DFT results

When Tutton salt Tl$_{2}$Zn(SeO$_{4}$)$_{2}$·6H$_{2}$O is calculated with r2SCAN meta-GGA, the distance to the next valence band is 0.00 eV.